{"formula": "Li9NTe3", "sg": "Pm-3m", "xc": "DFT-PBEsol", "calculated density [g cm⁻³]": 3.479, "average nearest-neighbor distance [Å]": 2.353, "cell length a [Å]": 6.030, "average distance from the Te site to its 10 nearest neighbors [Å]": 2.850}
{"formula": "PtAu5", "sg": "C2/m", "xc": "HSE12", "average volume per atom [Å³/atom]": 17.1}
{"formula": "NaSbSSe", "sg": "R3m", "xc": "PET-OMAD-S (machine-learned potential)", "single-crystal elastic constant C44 [GPa]": 10.98, "Poisson's ratio (Voigt–Reuss–Hill average)": 0.307, "polycrystalline longitudinal sound velocity [km/s]": 3.760, "aggregate shear-wave velocity VS [km/s]": 1.985, "elastic Debye temperature θD [K]": 228.1}
{"formula": "Mg3SnTe4", "sg": "P4/mmm", "xc": "hybrid DFT (HSE06)", "Voigt–Reuss–Hill shear modulus [GPa]": 29.88, "Hill-averaged Young's modulus [GPa]": 74.34, "single-crystal elastic constant C11 [GPa]": 82.60, "single-crystal elastic constant C12 [GPa]": 37.98, "single-crystal elastic constant C13 [GPa]": 22.63, "single-crystal elastic constant C33 [GPa]": 104.5}
{"formula": "Ta2Ge", "sg": "I4/mcm", "xc": "DFT-PBEsol", "phonon-limited in-plane resistivity ρab at room temperature [micro-ohm cm]": 65.33, "phonon resistivity ρph parallel to c at room temperature [micro-ohm cm]": 41.99, "electron-phonon coupling parameter": 0.584, "electron mean free path λ (300 K) [nm]": 3.150, "experiment": "Ta2Ge (phase not stated): resistivity = 330 μΩ cm (298 K)"}
{"formula": "Zn2HgO3", "sg": "R-3m", "xc": "DFT (LDA)", "average volume per atom [Å³/atom]": 11.6}
{"formula": "SbAsS3", "sg": "Pmn2_1", "xc": "DFT (LDA)", "theoretical lowest direct band-gap energy E_dir [eV]": 1.058}
{"formula": "TiPd7", "sg": "Fm-3m", "case": "+3% biaxial strain in the (001) plane", "xc": "DFT-PBEsol", "softest optical mode frequency at q = 0 (negative if unstable) [cm-1]": 12.21}